Computed values

wurtzite AlN with 4.17% Ca and 4.17% Ge on the cation sublattice, stress-free, one quasi-random Al44Ca2Ge2N48 cell, uniform polarization reversal through the layered hexagonal structure / DFT-LDA (remark: not checked against measurements) / transition-state energy for polarization switching, relative to the initial polar state: 208.7 meV per formula unit / ΔE between final and initial polarization states, E$_{final}$ − E$_{initial}$, with dopants kept on their original sites: 3.0 meV per formula unit / P$_{sp}$ (half the switching charge along c): 133.9 μC cm⁻²
zinc selenide, indium–lithium complex (In$_{\mathrm{Zn}}$–Li$_{\mathrm{Zn}}$), charge 0, atom: In with 4 Se at 2.55 to 2.60 Å, part of the defect / PBEsol ΔSCF on r2SCAN geometries (remark: such values missed their lab check, which had only other elements) / In 3d core-level binding energy shift relative to substitutional In on the Zn site in charge state +1: -0.35 eV
hydroxylated α-Al2O3(0001), with 15.3 bridging OH per nm², reaction O-H* + CoCp(CO)2 → O-Co(CO)2* + CpH (first ligand exchange), 1.37 nm² cell / r2SCAN+rVV10 / ZPE(TS) − ZPE(adsorbed state): -0.16 eV / zero-point vibrational contribution to the energy of the activated complex, relative to the separated reactants: -0.15 eV / zero-point vibrational contribution to ΔE$_{ads}$ in the pre-reaction state: 0.01 eV
Ga in place of Si near the interface of amorphous SiO$_{2}$ atop amorphous InGaZnO$_{4}$ in model 2, 0.6 Å into the amorphous SiO2 from interface 1, at a site bonded to 4 O / hybrid DFT (HSE06) (remark: one site in one model; this method missed its lab check) / vertical charge transition level above the VBM of amorphous InGaZnO$_{4}$ (charge 0 → -1): 2.38 eV / ionic relaxation energy in charge state -1 after a vertical transition from charge state 0: 1.47 eV / offset ΔQ of the potential energy minima in the configuration coordinate diagram, 0/-1: 4.2 amu^½ Å
amorphous gallium zinc oxide with an atomic Ga:Zn ratio of 1:5, O atom (neighbours Ga at 1.87 Å (which has 4 O), Zn at 1.99 Å (4 O), Zn at 2.05 Å (5 O), Zn at 2.06 Å (4 O)), defect-free, quenched sample 5, 1 eV broadening, energy scale calibrated to ZnO's measured peak / r2SCAN with a full core hole (remark: such values missed their lab check; a learned potential made the glass) / E$_{onset}$ (O K-edge, σ = 0.25 Mb): 532.46 eV / O K-edge absorption centroid position in the 528–548 eV window: 538.63 eV / O K-edge NEXAFS peak position (1st of 3): 534.4 eV / energy of the 2nd of 3 peaks in the O K-edge XANES: 536.1 eV / O K-edge absorption peak energy (3rd of 3 peaks): 543.8 eV
wurtzite GaN [P63mc], Cd on Ga's site next to F on N's site, in its lowest form at each charge / DD-r2SCAN (remark: not checked against measurements) / lowest principal elastic dipole moment at charge +1 and E$_{F}$ = E$_{v}$ (positive sign: defect expands the lattice): 13.2 eV / P$_{2}$ (principal elastic dipole components ordered P$_{1}$ ≤ P$_{2}$ ≤ P$_{3}$, positive = expansive), q = +1, E$_{F}$ = E$_{VBM}$: 16.0 eV / largest elastic dipole eigenvalue at charge +1, Fermi energy at the valence-band maximum (positive if the lattice expands): 17.3 eV
gas-phase reaction Pt(CH$_{2}$CHCH$_{2}$)$_{2}$ + HBr → Pt(CH$_{2}$CHCH$_{2}$)Br + CH$_{3}$CHCH$_{2}$ / ωB97X-D3(BJ) / length of the new platinum–bromine bond in the first reaction product: 2.36 Å / Mayer bond index for the Pt-Br bond formed in the first product: 0.95 / Hirshfeld charge q(Pt) in the first product: 0.23 e / length of the newly formed H–C bond in the second product: 1.10 Å / MBO of the newly formed H–C bond in product 2: 0.96
amorphous In-Ga-Zn oxide (In:Ga:Zn = 1:4:1), Ga atom (bonded to 4 O and 1 H; to 4 O without the defect; 1.86 Å from the defect) at interstitial H (charge -1; as H on metal; nearest metals In at 1.9 Å, Ga at 1.9 Å, Zn at 2.6 Å, Ga at 2.8 Å and Zn at 3.1 Å) / DFT (r2SCAN) (remark: such values missed their lab check; a learned potential made the glass; usually not the lowest form at this charge; includes a lasting rearrangement of the glass; the sign means little, as η is near 1) / ⁷¹Ga NMR quadrupolar coupling parameter C_Q: -12.6 MHz / asymmetry parameter η of the electric field gradient tensor: 0.90
Al1 Sc1 [Pm-3m], potassium diffusion via vacancies, on Al's site, paired with a vacancy of Al, rich limits set by the pure elements or spontaneous vacancies, ignoring other compounds / PBEsol on r2SCAN geometries (remark: the same calculation in r2SCAN missed its lab check; the whole cell distorts, so it may depend on the cell's size; diffusion in real samples may be far faster) / Q with thermal equilibrium vacancies (Sc-rich limit): 2.77 eV / Q with thermal equilibrium vacancies (Al-rich limit): 3.70 eV
protolytic ligand substitution of Al(CH$_{3}$)$_{2}$Cl(g) with CH$_{3}$C(O)OH(g) that produces Al(CH$_{3}$C(O)O)(CH$_{3}$)$_{2}$(g) and releases HCl(g) / ωB97M-V//ωB97X-D3(BJ) (remark: this method missed its lab check on activation energies) / 298 K activation enthalpy for the singlet channel measured from the separated-reactant asymptote: -24.3 kJ/mol
bare TiN (100) substrate, F atom (bonded to Ti of the surface) of reacted hexafluorobutadiene (split into C4F5 (on Ti) and F (on Ti)), coverage 0.86 per nm² / RPBE ΔSCF on r2SCAN+rVV10 geometries (remark: not checked against measurements; other products may be lower) / E$_{B}$(F 1s) plus adsorbate-free surface work function, minus E$_{B}$ of F bonded to C in gaseous C$_{4}$F$_{6}$ (F–C 1.35 Å): -7.06 eV
Si2N2O [Cmc21], N on O's site next to a vacancy of O, in its lowest form at each charge / DD-r2SCAN (remark: not checked against measurements) / relaxation volume at charge +1, Fermi level at the top of the valence band: 8.1 Å^3 / trace of the relaxation volume tensor for q = +1, E$_{F}$ at the CBM: 18.3 Å^3 / rate of change of the formation energy with equibiaxial tensile strain in (001), charge +1, Fermi level at the top of the valence band: -151 meV/% / strain coefficient of the formation energy for uniaxial stress along [100], tension positive, charge state q = +1, E$_{F}$ = VBM: -37 meV/%
O vacancy near the HfO$_{2}$-on-Si(001) interface after H addition to the defect, 1.1 Å into the amorphous HfO2 from interface 1, the upper (001) face of Si against HfO2 / HISS (remark: one site in one model; includes a wider rearrangement of the stack; its depth differs with its charge; the same calculation in HSE06 missed its lab check) / (+1/-1) charge transition level above the Si VBM: 1.35 eV
bilayer of ZrSSe (S-Zr-Se from the bottom) midway between AbC AcB and AbC BaC stacking, sites lettered from the bottom, anions in capitals / optB86b-vdW (remark: not checked against measurements) / electrostatic potential step Δφ across the slab (vacuum above minus below): -60.8 mV
adsorbed Si$_{2}$H$_{6}$ on the Ni-terminated δ-phase Ni$_{2}$Si(100) slab (lattice parameters b < a < c) with a preadsorbed Si coverage of 13.4 nm⁻², 1.05 nm² cell / rev-vdW-DF2 (remark: this method missed its lab check on clean surfaces) / surface binding energy of the adsorbate, E$_{b}$ (negative if bound): -0.45 eV
amorphous indium gallium oxide with an atomic In:Ga ratio of 2:1, O atom (bonded to 2 In and 1 Ga; 2.71 Å from the defect) at an O vacancy holding one H (charge -1; as H on metal; the missing O was bonded to 4 In; nearest metals In at 2.1 Å, In at 2.2 Å, In at 2.3 Å, In at 2.4 Å and Ga at 2.7 Å) / DFT (r2SCAN) (remark: such values missed their lab check; a learned potential made the glass; it may ionize in a larger cell; metals trap two of the electrons, and in HSE06 such forms are almost never as stable as charge +1) / ¹⁷O C_Q: 5.79 MHz / asymmetry parameter η of the electric field gradient tensor: 0.64
amorphous-phase HfSiO$_{4}$, reaction Si-O + HBr → Si-Br + H-O of one molecule with one Si-O bond, at one 1.61 Å bond picked for a low transition state, with the attacked Si bonded to 4 O, and the leaving O to 1 Si and 1 Hf at an angle of 109° to the bond / rev-vdW-DF2 on r2SCAN+rVV10 geometries (remark: barely checked against measurements; a learned potential made the glass; other bonds change too; probably about 0.2 eV too low, to judge by coupled cluster on molecules; the search is unsure in glasses with a metal; the molecule is no longer intact at the start; the attacked bond doesn't fully break; a higher saddle may lie on the way) / E$_{TS}$ − E(lowest state of the molecule beside the bond): 0.45 eV
the reaction HCOOH* → HCOO* + H* on Ru(10-15) precovered with 1.8 acac per nm², 1.69 nm² cell, acac: acetylacetonate / rev-vdW-DF2 (remark: this method missed its lab check on clean surfaces' barriers; the barrier may be far too high, as the path may not begin at the reactant's lowest pose; the clean surface's value is doubtful; the clean surface's cell may differ in width) / TS energy shift, covered minus clean surface, gas-referenced: -0.28 eV
α-cristobalite SiO2(101) with 4.9 single silanols per nm², band of the antisymmetric Hf-Cl stretch of Cl bonded to Hf (one mode per cell) at the reacting site before the step O-HfCl3* + MeOH → O-HfCl2(OMe)* + HCl (earlier: HfCl4 binds at O-H and loses Cl as HCl), 1.6 nm² cell / r2SCAN+rVV10 (remark: such values missed their lab check in r2SCAN+rVV10; less sure, as it couples to atoms that were held) / ν̃_harm: 355 cm-1 / vibrational wavenumber in the harmonic approximation with hydrogen exchanged for deuterium: 353 cm-1
Al3 Ru2 [I4/mmm], titanium diffusion via vacancies, on Ru's site, paired with a vacancy of Ru / RPBE on r2SCAN geometries (remark: the same calculation in r2SCAN missed its lab check; a structure wasn't relaxed in its final electronic state; an upper bound) / activation energy of diffusion at a fixed vacancy concentration: 2.84 eV
the reaction Rh(acac)(cod)* + O* → Rh(CH3C(O)CHC(CH2)O)(cod)* + OH* on Rh(100), acac: acetylacetonate, cod: 1,5-cyclooctadiene / optB88-vdW//rev-vdW-DF2 (remark: this method puts whole depositions too far uphill; a bond is so stretched that an adsorbate may be little more than its pieces) / ΔE of reaction with adsorbates at infinite separation: -0.35 eV
amorphous indium gallium oxide with an atomic In:Ga ratio of 1:2, Ga atom (bonded to 5 O at 1.84 to 2.07 Å), defect-free, quenched sample 4 / DFT (r2SCAN) (remark: such values missed their lab check; a learned potential made the glass) / ⁷¹Ga NMR quadrupolar coupling parameter C_Q: -19.4 MHz / asymmetry parameter η of the electric field gradient tensor: 0.47
gas-phase ligand exchange Ta(N(CH$_{3}$)$_{2}$)5 + Si$_{2}$H$_{6}$ → TaH(N(CH$_{3}$)$_{2}$)4 + CH$_{3}$N(CH$_{3}$)SiH$_{2}$SiH$_{3}$ / ωB97X-D3(BJ) / S(TS) − S(separated reactants) at 298 K and 1 bar on the singlet spin surface: -190.9 J/(mol K) / ΔZPVE from the separated reactants to the singlet TS: 13.8 kJ/mol
amorphous gallium zinc oxide with an atomic Ga:Zn ratio of 1:1, O atom (bonded to 1 Ga and 2 Zn; 3.34 Å from the defect) at interstitial H (charge -1; as H on metal; nearest metals Ga at 1.5 Å, Zn at 2.8 Å, Zn at 2.9 Å, Ga at 3.1 Å and Ga at 3.2 Å) / LAK on r2SCAN geometries (remark: such values missed their lab check; a learned potential made the glass; usually not the lowest form at this charge; the sign means little, as η is near 1) / ¹⁷O C_Q: -3.80 MHz